## protolytic elimination of HCl from W(OH)3Cl2 + H2O to form W(OH)4Cl in the gas phase
CCSD(T)//ωB97X-D3(BJ) results
remark: the same calculation in ωB97M-V missed its lab check on transition metals' reaction enthalpies; strong spin-orbit coupling is left out
H(products) − H(reactants) at 298 K: 11.3 kJ mol⁻¹

## HfZrO4 (space group Pc), Rh on Hf's site, net spin 2 μB at charge +1 and 1 μB at charge 0
hybrid DFT (HSE06) results
remark: such energies were too low in their lab check
vertical optical emission energy, conduction band to defect, charge +1 before capture: 3.52 eV
vertical photoionization energy for electron emission from charge state 0: 5.43 eV

## Si0.5Ge0.5(100), with OH on each dimer's Si and H on its Ge, on alternate sides of the row, band of the Hf-O stretch of O bonded to Hf and Si (mixed with the Si-O stretch of O bonded to Hf and Si; motion of the slab's own bonds; one mode per cell) at the reacting site after the step O-H* + HfCl4 → O-HfCl3* + HCl, lateral cell size 1.2 nm²
rev-vdW-DF2 results
remark: not checked against measurements; one random arrangement of the alloy; the product may have lower forms
absolute IR intensity A per cell (E-field perpendicular to the surface): 0.2 km/mol

## bixbyite indium sesquioxide (space group Ia-3, No. 206), F_i-Zn_In pair, charge -1, spin 1/2, on the In site with 6 O at a mean 2.18 Å, about C1 symmetry, nucleus: In with 6 O at 2.15 to 2.24 Å, 4.51 Å from the atom with the most spin
hybrid DFT (HSE06) results
remark: the isotropic part lacks core polarization
A(¹¹⁵In) principal value (smallest in magnitude): -18.9 MHz
¹¹⁵In A-tensor principal component (middle in magnitude): -23.1 MHz
largest-magnitude principal component of the indium-115 hyperfine interaction: -23.3 MHz

## H3O⁺-driven hydrolytic Si–O bond breaking in aqueous solution for Si(CH2CH2CF3)(OH)2–OSiH3, a cluster model of a low-k film or silane monolayer, 1 M etchant, 3 more waters treated explicitly, associative channel
ωB97M-V/SMD//B3LYP-D4 results
remark: this method missed its lab check; probably too high, as the hydronium must stay beside the bond
Gibbs energy change ΔG for forming the prereaction complex from the separated reactants at 25 °C: 41.8 kJ mol⁻¹
ΔG_TS1 vs. isolated reactants (Si–O bond making plus 2 H transfers, T = 25 °C): 93.5 kJ mol⁻¹
ΔGIM relative to the sum of the isolated reactants (adduct intermediate, T = 25 °C): 81.2 kJ mol⁻¹
ΔG‡ of the second TS (Si–O scission with H transfer, 25 °C) measured from the separated reactants: 97.2 kJ mol⁻¹
Gibbs free energy change from the separated reactants to the product complex at 25 °C: 54.7 kJ mol⁻¹

## H-covered 4H-SiC(000-1) face (H:C = 1:1 in the top layer) after 9.2 H per nm² are replaced by F, removal of one surface atom as SiF4(g), lateral cell area of 0.98 nm²
rev-vdW-DF2//r2SCAN+rVV10 results
remark: not checked against measurements; a rebuilt layer, which a real surface needn't reach; an upper bound; its electronic state is in doubt; on the hexagonally stacked one of this polytype's two terraces; this coverage is unstable against its neighbours, or a lower structure was missed
energy cost of removal at the easiest site found, with any ligands abstracted from the surface: 8.50 eV

## the aqueous cleavage of the Si-Si bond of SiF3-Si(SiH3)(GeH3)2 (a cluster model of SiGe) by HF2⁻, 3 further explicit waters, etchant at 1 mol/L, associative path
PBE0-D3(BJ)/SMD//B3LYP-D4 results
remark: this method missed its lab check
Gibbs free energy of TS4 relative to the separated reactants (Si-O formation, H transfer) at 25 °C: 28.1 kJ mol⁻¹
Int4 free energy relative to the separate reactants at 25 °C (bond broken, new group on the centre): 20.4 kJ mol⁻¹
free energy at 25 °C of the 5th transition state, with 2 H transfers, taking the separated reactants as zero: 31.9 kJ mol⁻¹
Gibbs free energy change from the separated reactants to the product complex at 25 °C: -108.2 kJ mol⁻¹

## baddeleyite (zirconium oxide), V_O-Cl_O pair, charge +2, spin 1/2, on the O site with 3 Zr at a mean 2.09 Å and the O site with 3 Zr at a mean 2.09 Å, about C1 symmetry, nucleus: Zr with 5 O at 2.02 to 2.14 Å and 1 Cl at 2.43 Å, 3.61 Å from the atom with the most spin
hybrid DFT (HSE06) results
remark: hardly checked against measurements for such a metal; much of the isotropic part may be the PAW potential's error; the isotropic part is numerically unsure by about 3 MHz; the orbital term is left out, and may be large; the isotropic part lacks core polarization
a_iso(⁹¹Zr): -2.99 MHz

## a single Cu adatom on monolayer WS2 under 3% of biaxial tension
transition-state theory on HSE06//r2SCAN+rVV10 with r2SCAN+rVV10's prefactor results
remark: the same calculation in r2SCAN+rVV10 missed its lab check on barriers
single-path hopping rate in the most favorable direction at 25 °C: 7.8e+08 s⁻¹
single-path hopping rate in the most favorable direction at 100 °C: 4.5e+09 s⁻¹
single-path hopping rate in the most favorable direction at 250 °C: 3.3e+10 s⁻¹
single-path hopping rate in the most favorable direction at 400 °C: 1e+11 s⁻¹

## Si–O scission in SiO2 by F⁻(aq) with NH4⁺(aq) (cluster model: Si(OH)F2-OSi(OH)3), associative reaction path, 1 M etchant as a preformed complex, 3 added explicit waters
r2SCAN-D4/SMD//B3LYP-D4 results
remark: this method missed its lab check
Gibbs energy ΔG at 25 °C of the third intermediate (an adduct) referenced to infinitely separated reactants: 21.5 kJ mol⁻¹
Gibbs free energy change from the separated reactants to the product complex at 25 °C: -20.8 kJ mol⁻¹

## Al8SbAs7 (space group F-43m, No. 216), Re_Al defect, ordered alloy, 16e Wyckoff site, mixed As3Sb1 coordination shell, average bond length 2.49 Å
DFT (r2SCAN) results
remark: this charge state isn't settled
Re–As nearest-neighbour bond length for charge +1: 2.43 Å
off-center displacement of Re (charge state +1): 0.04 Å

## TiTaN2 (space group I41/amd), O trapped at a vacancy of Ti
PBEsol on rescaled r2SCAN geometries results
remark: not checked against measurements; the real crystal is probably full of vacancies, unlike this ideal one
log10 of the vacancy concentration per host atom required to trap 50% of the O at 100 °C: -17.0
log10 of the vacancy concentration per host atom required to trap 50% of the O at 400 °C: -9.9
log10 of the vacancy concentration per host atom required to trap 50% of the O at 800 °C: -6.6

## isolated Au adatom on clean wurtzite ZnO(10-10)
transition-state theory on r2SCAN+rVV10 results
remark: this method missed its lab check on barriers
single-path hopping rate in the most favorable direction at 25 °C: 3.7e+07 s⁻¹
single-path hopping rate in the most favorable direction at 100 °C: 3.1e+08 s⁻¹
single-path hopping rate in the most favorable direction at 250 °C: 3.5e+09 s⁻¹
single-path hopping rate in the most favorable direction at 400 °C: 1.3e+10 s⁻¹

## α-gallium(III) nitride, H_i-Ca_Ga pair, global-minimum configuration found for each charge state
DD-r2SCAN results
remark: not checked against measurements
transition level ε(+/0) measured from the VBM: 0.33 eV
dε(+1/0)/dP, referenced to the VBM: -6 meV/GPa
pressure coefficient of EC − ε(+1/0): 43 meV/GPa

## surface reaction IrF6_ads → IrF5_ads + F_ads on Ir(111) with 4.8 × 10¹⁴ cm⁻² of preadsorbed C2H5, simulation cell of 1.03 nm² in the surface plane
harmonic transition-state theory on rev-vdW-DF2 results
remark: this method missed its lab check on clean surfaces' barriers; may be too fast, as any rise to the separated fragments isn't counted
lg(k_fwd/s⁻¹) at 200 °C: 5.1
lg(k_fwd/s⁻¹) at 300 °C: 6.4
lg(k_fwd/s⁻¹) at 400 °C: 7.3
decadic logarithm of the reactive sticking coefficient at 300 °C in the absence of blocking by the layer: 0.0

## α-quartz SiO2(0001) + 4.9 HF nm⁻² (added to the bare, siloxane-closed surface), recoil ejection of SiF2 from the surface, outward normal recoil of the entire SiF2 group, E = 17.77 eV (2 Si-O bonds to the substrate, Si depth 1.34 Å from the topmost atom), 1.44 nm² lateral cell, 0 K, 1 trajectory, ejected fragment = kicked atoms + ligands carried along − any that split off
r2SCAN molecular dynamics results
remark: may be off, as the trajectory didn't conserve energy well
force pulling the departing fragment back at t = 214.95 fs: -0.17 eV/Å
force pulling the departing fragment back at t = 267.45 fs: 0.46 eV/Å
force pulling the departing fragment back at t = 325.45 fs: -1.25 eV/Å

## Ge-Ge bond-breaking step in germanium etching by aqueous F⁻ (cluster model Ge(GeH3)(OH)2-GeH3), no extra explicit waters, [etchant] = 1 mol/L, by an associative mechanism
ωB97M-V/SMD//B3LYP-D4 results
remark: this method missed its lab check; with so few waters the separated reactants lie too high, so the etchant seems too reactive
ΔEel(separated reactants → reactant complex): -45.4 kJ mol⁻¹
ΔE‡_el (separated reactants → TS1, Ge-F bond formation): -40.1 kJ mol⁻¹
electronic energy of the first intermediate (adduct) relative to the separated reactants: -54.7 kJ mol⁻¹
ΔE‡_elec (separated reactants → TS2, Ge–Ge bond rupture): 0.4 kJ mol⁻¹
ΔEel(separated reactants → IM2, bond broken and new group on the central atom): -3.0 kJ mol⁻¹
electronic energy of the third saddle point (H transfer) relative to the separated-reactant limit: 36.9 kJ mol⁻¹

## wurtzite aluminum nitride, Zn_Al-Ca_Al pair, charge +1, spin 3/2, about Cs symmetry, nucleus: N with 2 Al at 1.86 Å, 1 Zn at 2.07 Å and 1 Ca at 2.19 Å, 3.74 Å from the atom with the most spin
DD-PBE0 on HSE06 geometries results
remark: a state with opposed spins is lower; the ground state is unsure
isotropic hyperfine parameter A_iso of ¹⁴N: 6.30 MHz
axial part b of the ¹⁴N hyperfine interaction (A∥ = a_iso + 2b): 10.6 MHz
¹⁴N nuclear quadrupole coupling constant: 5.52 MHz
net unpaired spin inside the atomic Voronoi polyhedron: 0.694 electrons

## gaseous GaCl2(NHtBu), name: (tert-butylamido)dichlorogallium
G0W0@ωB97X-D3(BJ)//ωB97X-D3(BJ) results
remark: not checked against measurements
IE of occupied level 8, numbered from the top with degenerate levels merged: 13.2 eV
IE of occupied level 9, numbered from the top with degenerate levels merged: 13.5 eV
IE of occupied level 10, numbered from the top with degenerate levels merged: 13.6 eV
IE of occupied level 11, numbered from the top with degenerate levels merged: 14.3 eV
IE of occupied level 12, numbered from the top with degenerate levels merged: 15.2 eV
IE of occupied level 13, numbered from the top with degenerate levels merged: 15.6 eV

## the reaction Mo(N(CH3)2)4* → Mo(N(CH3)2)3* + N(CH3)2* on Mo(110) precovered with 11.4 Si per nm², 1.75 nm² cell
RPBE//rev-vdW-DF2 results
remark: the surface itself rearranges; DFT didn't follow the whole path; it binds differently on the clean surface
ΔEa,app (covered − clean), with gas-phase reference states: 1.54 eV

## 1.5% biaxially compressed SiO2/Si(001), Si atom (bonded to 4 O at 1.61 to 1.62 Å; bonded to the added O; 3.4 Å into the amorphous SiO2 from the interface) at interstitial O (charge -1; spin moment 1 μB; 4.1 Å into the amorphous SiO2 from the interface) in a stack
PBEsol ΔSCF on HSE06 geometries results
remark: atoms' shifts narrowly missed their lab check; one small model of the interface; the mean of any spin-split line; includes a wider rearrangement of the stack; atoms move off their sites; a lower structure may be missing; the frozen core made Si's shifts 12% too large in test molecules; includes this model's interface dipole; not converged with the cell's size
Si 2p core-level shift relative to the mean binding energy inside defect-free Si: 3.21 eV

## A-lanthanum(III) oxide, Y_La-F_O pair, global-minimum configuration found for each charge state
hybrid DFT (HSE06) results
remark: not checked against measurements
formation energy change ΔE_form at the VBM for defect charge -1 and a -1.5% hydrostatic change in cell volume: 66 meV
formation energy change ΔE_form at the VBM for defect charge -1 and a +1.5% hydrostatic change in cell volume: -78 meV
change in defect formation energy at -2% biaxial strain in the (001) plane for charge state -1, with the Fermi level at the VBM: 143 meV
change in defect formation energy at +2% biaxial strain in the (001) plane for charge state -1, with the Fermi level at the VBM: -265 meV
formation energy at -1% strain under [100] uniaxial stress relative to the unstrained crystal, charge state -1, energetically most favourable orientation, Fermi level at the valence band maximum: -39 meV
formation energy at +1% strain under [100] uniaxial stress relative to the unstrained crystal, charge state -1, energetically most favourable orientation, Fermi level at the valence band maximum: -47 meV

## α-aluminium oxide, N_O-Mg_Al pair, charge state +3, C1 symmetry
RPBE at r2SCAN's lattice results
mean N–O distance (defect N to 2 O neighbours): 1.375 Å

## diamond cubic silicon, Cd_Si defect, total magnetic moment 3 μB for q = +1 and 2 μB for q = 0
hybrid DFT (HSE06) results
remark: the spin is unsure; such energies were too low in their lab check
vertical optical emission energy, conduction band to defect, charge +1 before capture: 0.83 eV
vertical photoionization energy for electron emission from charge state 0: 1.08 eV
vertical transition energy for radiative hole capture, initial charge state 0: 0.06 eV
vertical optical ionization energy, hole to the valence band, initial charge state +1: 0.31 eV